Simulation summary

| Crystal | Symmetry | System | lab value | Theory | Remark | Result |
|---|---|---|---|---|---|---|
| Cs4 F10 Zn3 | Cmce, #64 | - | - | DFT-r2SCAN | without LO-TO splitting | highest zone-center phonon 477 cm⁻¹ |
| Ir1 S4 Sb1 | C2/m, #12 | p-type carriers | - | r2SCAN with spin–orbit coupling | The undoped crystal's own electrons and holes change the coefficient by 10 μV/K or more up to 10¹⁸ per cm³ at 900 K, and the second set's often at heavier doping and lower temperature too. Those values hang on the gap, and on giving electrons and holes the same relaxation time. r2SCAN usually makes a gap too narrow. HSE06 gives these bands a gap of 1.78 eV | highest power factor over relaxation time (300 K) 34 ×10¹⁰ W/(m K² s); highest power factor over relaxation time (600 K) 60 ×10¹⁰ W/(m K² s); highest power factor over relaxation time (900 K) 72 ×10¹⁰ W/(m K² s) |
| Co2 O12 Y5 | P1, #1 | - | - | r2SCAN+U and HSE06 | - | electronic permittivity 5.44; ionic permittivity 10.6; refractive index 2.33; birefringence 0.515; reflectance below the gap 0.160; electronic polarisability 33.7 Å³ per formula unit |
| Al7 B1 N8 | Cm, #8 | B 1s core electrons | - | DFT-HSE06 | - | binding energy from the valence band top 188.66 eV |
| MnSO3 | R-3 | - | - | r2SCAN+U and HSE06 | - | electronic permittivity 3.08; ionic permittivity 5.39; refractive index 1.76; birefringence 0.007; reflectance below the gap 0.075; electronic polarisability 6.33 Å³ per formula unit |
| Cu1 Ge4 O12 Tb2 | P-1, #2 | at 600 K | - | DFT-r2SCAN | - | median free path (heat carriers) 13 nm; median speed (heat carriers) 2.6 km/s; median lifetime (heat carriers) 4.5 ps |
| Bi1 Ir1 Se1 | P213, #198 | - | - | DFT-r2SCAN | - | electronic permittivity 20.9; ionic permittivity 6.55; refractive index 4.57; birefringence 0.000; reflectance below the gap 0.411; electronic polarisability 13.2 Å³ per formula unit |
| Al2 H4 O9 Si2 | Cc, #9 | - | - | r2SCAN+rVV10 | - | isochoric specific heat at 298 K 0.921 J/(g K) |
| Ca2In2O5 | Ima2 | holes | - | r2SCAN with spin–orbit coupling | - | Seebeck coefficient at 900 K (doping 1e+18 per cm³) 653 μV/K; Seebeck coefficient at 900 K (doping 1e+19 per cm³) 454 μV/K; Seebeck coefficient at 900 K (doping 1e+20 per cm³) 256 μV/K; Seebeck coefficient at 900 K (doping 1e+21 per cm³) 67 μV/K |
| Bi1 Ca4 O1 Sb1 | I4mm, #107 | - | - | r2SCAN+rVV10 | - | rms displacement along one axis at 0 K (Ca) 0.053 Å; rms displacement along one axis at 0 K (Bi) 0.034 Å; rms displacement along one axis at 0 K (Sb) 0.039 Å; rms displacement along one axis at 0 K (O) 0.066 Å |
| Mn1 O6 Si2 Zn1 | C2/c, #15 | - | - | r2SCAN+U and HSE06 | - | highest polar longitudinal frequency 1118 cm-1 |
| Ba4AgAuO6 | Cmcm | holes | - | HSE06 with spin–orbit coupling | - | Seebeck coefficient at 600 K (doping 1e+18 per cm³) 643 μV/K; Seebeck coefficient at 600 K (doping 1e+19 per cm³) 446 μV/K; Seebeck coefficient at 600 K (doping 1e+20 per cm³) 253 μV/K; Seebeck coefficient at 600 K (doping 1e+21 per cm³) 99 μV/K |
| Ba1 C2 Ni1 | Amm2, #38 | electron transport | - | HSE06 with spin–orbit coupling | - | highest power factor over relaxation time (300 K) 22 ×10¹⁰ W/(m K² s); highest power factor over relaxation time (600 K) 52 ×10¹⁰ W/(m K² s); highest power factor over relaxation time (900 K) 83 ×10¹⁰ W/(m K² s) |
| Br1 Mo1 S1 | F-43m, #216 | at 600 K | - | DFT-r2SCAN | - | lattice thermal conductivity 2.6 W/(m K); isotopically pure lattice thermal conductivity 2.7 W/(m K); lattice thermal conductivity in 100 nm grains 2.0 W/(m K); lattice thermal diffusivity 1.4 mm²/s; isochoric heat capacity 1.91 MJ/(m³ K); heat capacity weighted anharmonic linewidth percent of frequency 1.5 |
| Ag1 Fe2 Ga1 Te4 | I-42m, #121 | - | - | r2SCAN+rVV10 | - | mean on site force constant (Ag) 60 N/m; mean on site force constant (Fe) 104 N/m; mean on site force constant (Ga) 124 N/m; mean on site force constant (Te) 119 N/m |
| hexagonal close-packed Re | - | - | resistivity 17.5 μΩ cm (single crystal, in the basal plane, 275 K), resistivity 17.63 μΩ cm (hcp, single crystal, along c, 300 K) | PBEsol with spin–orbit coupling | - | resistivity at 300 K (a) 15 μΩ cm; resistivity at 300 K (c) 13 μΩ cm |